DFT results

compound  symmetry  method  magnetovolume expansion [%]  unit-cell deformation Σ<sub>M</sub> between spin-polarised and non-spin-polarised structures [%]
Fe<sub>5</sub>Al<sub>4</sub>Si  No. 123  r2SCAN  7.85  5.47